compound; space group; system; functional; density [g/cm³]; cohesive energy [eV/atom]; states at Fermi level [per eV per atom]
NaWN2; No. 122; no spin; DFT-r2SCAN; 6.37; 5.15; 0.33